Computed values

compound & symmetry & functional & remark & energy of formation [eV per atom] \\
\hline
CsKSe$_6$At$_2$ & R3 & PET-MAD-S 1.6 (machine-learned potential) & - & -0.44 \\
KAg$_2$CuO$_2$ & I4/mmm & SevenNet-l3i5 (machine-learned potential) & - & -0.44 \\
Mg2Sn2GeO8 & C2 & DFT (PBEsol) & - & -2.01 \\
Sc$_4$Al$_3$ & P6/mmm & DFT (LDA) & - & -0.36 \\
Sc$_2$SnSe$_2$S$_2$ & Cm & DFT (LDA) & - & -1.45 \\
Al2In3Ga3N8 & P3m1 & DFT (PBEsol) & - & -0.50 \\
ZnCdSe2 & Pmc21 & DFT (LDA) & doubtful: it includes the strain energy of another functional's geometry & -0.58 \\
Zn$_2$SeCl$_2$ & P-3m1 & RPA@r2SCAN & - & -1.03 \\